Simulation summary

RuAl (CsCl prototype), Σ5 (310)[001] symmetric tilt GB, Cl on Al site, solute concentration at the boundary of 1 atom/0.84 nm²
functional: DFT-r2SCAN
remark: not checked against measurements
segregation energy at the most stable site, relative to a substitutional site in bulk RuAl (negative = favorable segregation): -1.83 eV